When tetragonal Ta3Si2 (P4/mbm, tetragonal) is calculated with DFT-r2SCAN, the density is 12.76 g/cm^3, the decomposition energy ΔEd (compound minus competing phases) is 44 meV per atom, the cohesion energy is 7.21 eV atom⁻¹ and the DOS at EF is 0.57 per eV per atom.

We ran r2SCAN+rVV10 on orthorhombic KCuSe4 (P212121, orthorhombic) and found that its density is 4.61 g/cm^3, its decomposition energy ΔEd (compound minus competing phases) is 0 meV per atom and its cohesion energy is 3.12 eV atom⁻¹.

We ran DFT-r2SCAN on monoclinic ScNb4C4 (C2/m, monoclinic) and found that its density is 6.84 g/cm^3, its decomposition energy ΔEd (compound minus competing phases) is 22 meV per atom, its cohesion energy is 7.41 eV atom⁻¹ and its DOS at EF is 0.29 per eV per atom.

We ran r2SCAN+D4 on rhombohedral Bi2GeS4 (R3m, rhombohedral) and found that its density is 5.88 g/cm^3 and its decomposition energy ΔEd (compound minus competing phases) is 92 meV per atom.

When monoclinic SiSeS (P21/c, monoclinic) is calculated with r2SCAN+rVV10, the density is 3.08 g/cm^3, the decomposition energy ΔEd (compound minus competing phases) is 5 meV per atom and the cohesion energy is 4.15 eV atom⁻¹. Experiment gives SiSeS (phase not stated) a density of 2.63 g/cm³ (orthorhombic, shock-synthesised).

When double perovskite La2MgSnO6 is calculated with DFT-r2SCAN, the density is 6.62 g/cm^3, the decomposition energy ΔEd (compound minus competing phases) is -12 meV per atom and the cohesion energy is 6.05 eV atom⁻¹.

We ran DFT-r2SCAN on triclinic Ca7InNb8F48 (P-1, triclinic) and found that its density is 2.92 g/cm^3, its decomposition energy ΔEd (compound minus competing phases) is 36 meV per atom, its cohesion energy is 5.27 eV atom⁻¹ and its DOS at EF is 0.34 per eV per atom.

When NaSrFe4As4 (Cmmm) is calculated with DFT-r2SCAN, the density is 5.36 g/cm^3, the decomposition energy ΔEd (compound minus competing phases) is 3 meV per atom, the cohesion energy is 3.77 eV atom⁻¹ and the DOS at EF is 0.45 per eV per atom.

We ran DFT-r2SCAN on rhombohedral LaHf3N4 (R-3m, rhombohedral) and found that its density is 11.75 g/cm^3, its decomposition energy ΔEd (compound minus competing phases) is 21 meV per atom, its cohesion energy is 7.16 eV atom⁻¹ and its DOS at EF is 0.25 per eV per atom.

We ran DFT-r2SCAN on orthorhombic TiW3 (Immm, orthorhombic) and found that its density is 15.74 g/cm^3, its decomposition energy ΔEd (compound minus competing phases) is 23 meV per atom, its cohesion energy is 7.21 eV atom⁻¹ and its DOS at EF is 0.74 per eV per atom.

When UTaC2 (I41/amd) is calculated with r2SCAN+rVV10, the density is 14.23 g/cm^3, the decomposition energy ΔEd (compound minus competing phases) is 129 meV per atom, the cohesion energy is 7.93 eV atom⁻¹ and the DOS at EF is 0.81 per eV per atom.

When triclinic Sc7NbW12O48 (P1, triclinic) is calculated with DFT-r2SCAN, the density is 4.48 g/cm^3, the decomposition energy ΔEd (compound minus competing phases) is 30 meV per atom and the cohesion energy is 6.65 eV atom⁻¹.

When NaCl-type ZrS is calculated with DFT-r2SCAN, the density is 5.74 g/cm^3, the cohesion energy is 5.88 eV atom⁻¹ and the DOS at EF is 0.658 per eV per atom.

When cubic Mg3InN (Pm-3m, cubic) is calculated with DFT-r2SCAN, the density is 4.04 g/cm^3, the decomposition energy ΔEd (compound minus competing phases) is 99 meV per atom, the cohesion energy is 2.89 eV atom⁻¹ and the DOS at EF is 0.26 per eV per atom.

When LiRuGe4 (I4/mcm) is calculated with DFT-r2SCAN, the density is 6.96 g/cm^3, the decomposition energy ΔEd (compound minus competing phases) is 49 meV per atom, the cohesion energy is 4.09 eV atom⁻¹ and the DOS at EF is 0.28 per eV per atom.

We ran DFT-r2SCAN on Pd8TlTe2 (C2/m) and found that its density is 11.42 g/cm^3, its decomposition energy ΔEd (compound minus competing phases) is 10 meV per atom, its cohesion energy is 3.86 eV atom⁻¹ and its DOS at EF is 0.40 per eV per atom.

We ran r2SCAN+rVV10 on orthorhombic La2Ni2Zn (Immm, orthorhombic) and found that its density is 7.65 g/cm^3, its decomposition energy ΔEd (compound minus competing phases) is 0 meV per atom, its cohesion energy is 4.31 eV atom⁻¹ and its DOS at EF is 0.77 per eV per atom.

We ran DFT-r2SCAN on orthorhombic BaGa2B2O7 (Cmcm, orthorhombic) and found that its density is 4.59 g/cm^3, its decomposition energy ΔEd (compound minus competing phases) is -7 meV per atom and its cohesion energy is 5.90 eV atom⁻¹.

When MgTiN2 (P63/mmc) is calculated with DFT-r2SCAN, the density is 4.25 g/cm^3, the decomposition energy ΔEd (compound minus competing phases) is 198 meV per atom and the cohesion energy is 5.36 eV atom⁻¹.

When hexagonal MgNb2B6 (P6/mmm, hexagonal) is calculated with DFT-r2SCAN, the density is 5.53 g/cm^3, the decomposition energy ΔEd (compound minus competing phases) is -35 meV per atom, the cohesion energy is 6.38 eV atom⁻¹ and the DOS at EF is 0.16 per eV per atom.

We ran DFT-r2SCAN on tetragonal Nb3B2 (P4/mbm, tetragonal) and found that its density is 7.86 g/cm^3, its decomposition energy ΔEd (compound minus competing phases) is -33 meV per atom, its cohesion energy is 7.03 eV atom⁻¹ and its DOS at EF is 0.27 per eV per atom. When Nb3B2 (P4/mbm) is measured, the density is 7.99 g/cm³ (D5a, tetragonal, calculated from lattice constants, X-ray).

When triclinic Y24Cu7CrO48 (P-1, triclinic) is calculated with r2SCANh, the density is 5.50 g/cm^3 and the decomposition energy ΔEd (compound minus competing phases) is 55 meV per atom.

When tetragonal Ba2Nb5O9 (P4/mmm, tetragonal) is calculated with r2SCAN+rVV10, the density is 6.91 g/cm^3, the decomposition energy ΔEd (compound minus competing phases) is -10 meV per atom, the cohesion energy is 6.88 eV atom⁻¹ and the DOS at EF is 0.14 per eV per atom.

We ran DFT-r2SCAN on BiInTeO6 (P-31c) and found that its density is 7.33 g/cm^3, its decomposition energy ΔEd (compound minus competing phases) is 16 meV per atom and its cohesion energy is 4.06 eV atom⁻¹.

We ran DFT-r2SCAN on Chevrel-phase Mo3Te4 and found that its density is 7.17 g/cm^3, its decomposition energy ΔEd (compound minus competing phases) is -42 meV per atom, its cohesion energy is 4.01 eV atom⁻¹ and its DOS at EF is 0.31 per eV per atom.

When KGe2N3 (Cmc21) is calculated with DFT-r2SCAN, the density is 4.80 g/cm^3, the decomposition energy ΔEd (compound minus competing phases) is -69 meV per atom and the cohesion energy is 4.09 eV atom⁻¹.

We ran DFT-r2SCAN on Zr3Si2 (P4/mbm) and found that its density is 5.85 g/cm^3, its decomposition energy ΔEd (compound minus competing phases) is -27 meV per atom, its cohesion energy is 6.20 eV atom⁻¹ and its DOS at EF is 0.76 per eV per atom. In experiments on Zr3Si2 (P4/mbm), the density is 5.86 g/cm³ (D5_a tetragonal).

When Pr2MnN3 (Immm) is calculated with r2SCAN+rVV10, the density is 7.17 g/cm^3, the decomposition energy ΔEd (compound minus competing phases) is -39 meV per atom and the DOS at EF is 0.03 per eV per atom.

We ran DFT-r2SCAN on monoclinic Pd6CuSb (C2/m, monoclinic) and found that its density is 11.28 g/cm^3, its decomposition energy ΔEd (compound minus competing phases) is 18 meV per atom, its cohesion energy is 4.13 eV atom⁻¹ and its DOS at EF is 0.41 per eV per atom.

When rhombohedral Sb4Se3 (R-3m, rhombohedral) is calculated with r2SCAN+rVV10, the density is 6.04 g/cm^3, the decomposition energy ΔEd (compound minus competing phases) is 21 meV per atom, the cohesion energy is 2.94 eV atom⁻¹ and the DOS at EF is 0.02 per eV per atom.

When L21 Cu2ZrIn is calculated with DFT-r2SCAN, the density is 8.49 g/cm^3, the decomposition energy ΔEd (compound minus competing phases) is -27 meV per atom, the cohesion energy is 4.25 eV atom⁻¹ and the DOS at EF is 0.32 per eV per atom.

When triclinic Ca16TiSi7O32 (P1, triclinic) is calculated with DFT-r2SCAN, the density is 3.34 g/cm^3, the decomposition energy ΔEd (compound minus competing phases) is 23 meV per atom and the cohesion energy is 6.20 eV atom⁻¹.